compound; space group; functional; enthalpy of formation [eV/atom]
PtUSb; P6_3/mmc; DFT (LDA); -0.42
InHgAsSe; R3m; DFT-PBEsol; -0.22